With r2SCAN, we obtain for PtAl3 (R-3m) a volume of 15.6 Å³/atom.

With N12, we obtain for ordered Ga0.5Al0.5N (#160) (at 4 GPa) a volume of 10.5 Å³/atom.

With r2SCAN+rVV10, we obtain for RuNi3 (#139) a theoretical band gap of 0.00 eV.

With PBEsol, we obtain for Ag9Cu (#123) a bulk modulus of 123 GPa.

With MACE-MPA-0 (machine-learned potential), we obtain for Ba2LaLuPd4P4 (#12) a bulk modulus of 80 GPa.

Calculations on Ge2Sn (#44) with GFN1-xTB (tight binding) yield a volume of 26.7 Å³/atom.

With HSE06, we obtain for Ga3NP2 (#44) a theoretical band gap of 1.21 eV.

With PBEsol, we obtain for Pb2HfGeN4 (Cm) a theoretical smallest direct gap of 2.293 eV.